First-principles data

We ran DFT (PBEsol) on the sodium gallium sulfide NaGaS2 (#164) (remark: without LO-TO splitting) and found that its highest Γ-point phonon frequency is 314 1/cm.